Computed values

stannite-type Cu2ZnSiS4, V_S center; r²SCAN with HSE06 band edges; (2+/0) level relative to the valence band maximum 0.40 eV; (2+/0) level's depth below the conduction band minimum 2.15 eV
Sb2S3 in C2/m, F on S's site, site 4i at 0.43 0 0.15; DD-RSH-CAM; (1+/1−) level relative to the valence band maximum 1.45 eV; (1+/1−) level's depth below the conduction band minimum 0.39 eV
Ca5MgTe6 in C2/m, no. 12, Li_Ca center, Wyckoff position 2a (0, 0, 0); r²SCAN+rVV10 with HSE06 band edges (remark: further charges may be stable); (0/1−) level relative to the valence band maximum 0.16 eV; (0/1−) level's depth below the conduction band minimum 2.22 eV
half-Heusler HfNiSn in F-43m, N on Sn's site; r²SCAN with HSE06 band edges (remark: further charges may be stable); (1+/0) level relative to the valence band maximum 0.04 eV; (1+/0) level's depth below the conduction band minimum 0.43 eV; (0/1−) level relative to the valence band maximum 0.21 eV; (0/1−) level's depth below the conduction band minimum 0.25 eV
BaCaMgSbP in Cmc21, no. 36, La_Ca center; r²SCAN+rVV10 with HSE06 band edges; (1+/0) level relative to the valence band maximum 1.28 eV; (1+/0) level's depth below the conduction band minimum 0.02 eV
ThNBr in P4/nmm, interstitial Th; r²SCAN+rVV10 with HSE06 band edges; (4+/3+) level relative to the valence band maximum 1.29 eV; (4+/3+) level's depth below the conduction band minimum 2.34 eV; (3+/1+) level relative to the valence band maximum 2.27 eV; (3+/1+) level's depth below the conduction band minimum 1.35 eV; (1+/0) level relative to the valence band maximum 2.64 eV; (1+/0) level's depth below the conduction band minimum 0.99 eV
MgCdTe2 in P-4m2, In on Cd's site; DD-RSH-CAM; (1+/0) level relative to the valence band maximum 2.40 eV; (1+/0) level's depth below the conduction band minimum 0.51 eV; (0/1−) level relative to the valence band maximum 2.44 eV; (0/1−) level's depth below the conduction band minimum 0.47 eV
half-Heusler ScNiSb in F-43m, Ge on Sb's site; hybrid DFT (HSE06); (0/1−) level relative to the valence band maximum 0.02 eV; (0/1−) level's depth below the conduction band minimum 0.37 eV
antifluorite Mg2C, Mg_i center; r²SCAN with HSE06 band edges (remark: further charges may be stable); (2+/1+) level relative to the valence band maximum 1.33 eV; (2+/1+) level's depth below the conduction band minimum 0.06 eV; (1+/0) level relative to the valence band maximum 1.38 eV; (1+/0) level's depth below the conduction band minimum 0.02 eV
CaGa2O4 in P21/c, Ga vacancy, site 4e at 0.3 0.1 0.89; hybrid DFT (HSE06); (3+/1+) level relative to the valence band maximum 1.50 eV; (3+/1+) level's depth below the conduction band minimum 3.39 eV; (1+/1−) level relative to the valence band maximum 1.90 eV; (1+/1−) level's depth below the conduction band minimum 2.98 eV; (1−/3−) level relative to the valence band maximum 2.94 eV; (1−/3−) level's depth below the conduction band minimum 1.94 eV
o-MgB12C2, N_C center; hybrid DFT (HSE06); (1+/0) level relative to the valence band maximum 1.73 eV; (1+/0) level's depth below the conduction band minimum 1.21 eV; (0/1−) level relative to the valence band maximum 2.56 eV; (0/1−) level's depth below the conduction band minimum 0.38 eV
klebelsbergite (Sb4O4(SO4)(OH)2), V_O center, Wyckoff position 4a (0.12, 0.49, 0.59); hybrid DFT (HSE06) (remark: further charges may be stable); (2+/0) level relative to the valence band maximum 2.24 eV; (2+/0) level's depth below the conduction band minimum 2.41 eV; (0/2−) level relative to the valence band maximum 3.06 eV; (0/2−) level's depth below the conduction band minimum 1.58 eV